Within vdW-DF-C09, Nb4CoAs in P4/mcc, No. 124 is found to have a density of states within about 0.4 eV of the Fermi level of 0.842 states/eV per atom.
A neutral Sc vacancy (site 1 of 5) in Sc7AlN8 in P2/m (32-atom cell) was studied in PBEsol (remark: doubtful), where its net spin moment of the cell equals 0.485 μB and its largest spin moment on one atom equals 0.137 μB.
Within MACE-MPA-0 (machine-learned potential), LaAgInGa in F-43m, No. 216 is found to have a volume of 23.4 Å³ per atom.
Within TM, PuGa2 in Fd-3m, No. 227 is found to have a magnetic moment of 1.84 μB per atom.